First-principles data

DFT-r2SCAN predicts that potassium zinc oxide (K2Zn3O4) (C2/c) has a linear pressure coefficient of E_g of 49.1 meV/GPa, a calculated volumetric deformation potential of the energy gap of -2.91 eV, a calculated direct-gap volume deformation potential a_V of -2.91 eV and a bulk modulus of 59.3 GPa.
DFT-r2SCAN predicts that calcium nitride fluoride (R-3m) has a linear pressure coefficient of E_g of 56.9 meV/GPa, a calculated volumetric deformation potential of the energy gap of -4.18 eV, a calculated direct-gap volume deformation potential a_V of -4.18 eV and a bulk modulus of 73.4 GPa.
DFT-r2SCAN predicts that zinc beryllium oxide (Zn3BeO4) (Pmn21) has a linear pressure coefficient of E_g of 15.5 meV/GPa, a calculated volumetric deformation potential of the energy gap of -2.56 eV, a calculated direct-gap volume deformation potential a_V of -2.56 eV and a bulk modulus of 166 GPa.
r2SCAN+rVV10 predicts that CdSnSbP (Cc) has a linear pressure coefficient of E_g of 87.5 meV/GPa, a calculated volumetric deformation potential of the energy gap of -4.78 eV, a calculated direct-gap volume deformation potential a_V of -4.78 eV and a bulk modulus of 54.7 GPa.
r2SCAN+U predicts that strontium chromium tantalum oxide (Sr2CrTaO6) (I4/m) has a linear pressure coefficient of E_g of -16.9 meV/GPa, a calculated volumetric deformation potential of the energy gap of 3.03 eV, a relative change in magnetic moment per unit volumetric strain, (dM/M)/(dV/V) of 0.19 and a bulk modulus of 180 GPa.
r2SCAN+rVV10 predicts that silver copper chloride (AgCu2Cl6) (P-1) has a linear pressure coefficient of E_g of 35.7 meV/GPa, a calculated volumetric deformation potential of the energy gap of -0.82 eV, a calculated direct-gap volume deformation potential a_V of 1.01 eV, a relative change in magnetic moment per unit volumetric strain, (dM/M)/(dV/V) of 0.06 and a bulk modulus of 23.0 GPa.
r2SCAN+U predicts that MnGe2F6 (C2/c) has a linear pressure coefficient of E_g of 19.8 meV/GPa, a calculated volumetric deformation potential of the energy gap of -0.22 eV, a calculated direct-gap volume deformation potential a_V of 1.48 eV, a relative change in magnetic moment per unit volumetric strain, (dM/M)/(dV/V) of 0.00 and a bulk modulus of 11.1 GPa.
DFT-r2SCAN gives zinc tantalum oxide (Zn2Ta2O7) (C2/m) a linear pressure coefficient of E_g of -4.6 meV/GPa, a calculated volumetric deformation potential of the energy gap of 0.52 eV, a calculated direct-gap volume deformation potential a_V of 0.18 eV and a bulk modulus of 114 GPa.
DFT-r2SCAN gives barium hafnium fluoride (BaHf2F10) (C2/c) a linear pressure coefficient of E_g of 61.5 meV/GPa, a calculated volumetric deformation potential of the energy gap of -2.51 eV, a calculated direct-gap volume deformation potential a_V of -2.86 eV and a bulk modulus of 40.9 GPa.
r2SCAN+rVV10 predicts that C14H11ClN2OS (P-1) has a linear pressure coefficient of E_g of -92.5 meV/GPa, a calculated volumetric deformation potential of the energy gap of 1.05 eV, a calculated direct-gap volume deformation potential a_V of 1.33 eV and a bulk modulus of 11.3 GPa.
r2SCAN+rVV10 predicts that C6H6CaCl2N2O (Pc) has a linear pressure coefficient of E_g of 7.6 meV/GPa, a calculated volumetric deformation potential of the energy gap of -0.11 eV, a calculated direct-gap volume deformation potential a_V of -0.10 eV and a bulk modulus of 14.4 GPa.
DFT-r2SCAN predicts that Gd3NbO7 (Pnma) has a linear pressure coefficient of E_g of -4.6 meV/GPa, a calculated volumetric deformation potential of the energy gap of 0.58 eV, a calculated direct-gap volume deformation potential a_V of 0.58 eV, a relative change in magnetic moment per unit volumetric strain, (dM/M)/(dV/V) of 0.02 and a bulk modulus of 128 GPa.
DFT-r2SCAN predicts that CaAl2SiO6 (C2/c) has a linear pressure coefficient of E_g of 58.8 meV/GPa, a calculated volumetric deformation potential of the energy gap of -3.25 eV, a calculated direct-gap volume deformation potential a_V of -3.92 eV and a bulk modulus of 55.4 GPa.
DFT-r2SCAN gives CsKNi(CN)4 (C2/c) a linear pressure coefficient of E_g of -7.6 meV/GPa, a calculated volumetric deformation potential of the energy gap of 0.11 eV, a calculated direct-gap volume deformation potential a_V of -0.55 eV and a bulk modulus of 14.8 GPa.
DFT-r2SCAN predicts that SrAs2O6 (P-31m) has a linear pressure coefficient of E_g of 63.3 meV/GPa, a calculated volumetric deformation potential of the energy gap of -7.42 eV, a calculated direct-gap volume deformation potential a_V of -8.07 eV and a bulk modulus of 117 GPa.
r2SCAN+rVV10 gives cadmium dichloride (R-3m) a linear pressure coefficient of E_g of -33.3 meV/GPa, a calculated volumetric deformation potential of the energy gap of 0.69 eV and a bulk modulus of 20.9 GPa.